Simulation summary

CN2Nb3W in No. 44
functional: PBEsol
remark: doubtful: two programs disagree under PBEsol
extinction coefficient at 589 nm: 3.826